[GGA-PBEsol] α-cristobalite SiO2(101) with a single-silanol density of 4.9 nm⁻², band of the rock of CH3 bonded to C (mixed with the C-C stretch of CH2 bonded to C and Si; skeletal bend at Si bonded to C, two Cl and O; the lower in wavenumber of 2 such; one mode per cell) at the reacting site after the step O-H* + Si(nPr)Cl3 → O-Si(nPr)Cl2* + HCl, 1.6 nm² cell (remark: not checked against measurements; the product may have lower forms; rough, from few k-points): infrared band strength per cell, summed over the two in-plane axes = 2.9 km/mol
[GGA-PBEsol] otherwise H-passivated (110) surface of Si, band of the bend of SiH bonded to Ge and two Si (2 modes per cell) at the reacting site before the step Si2H6(g) → Si2H5* + H* (at two bonded surface atoms (bare Ge and bare Ge)), 1.3 nm² cell (remark: not checked against measurements): IR intensity per cell with the field normal to the surface = 0.9 km/mol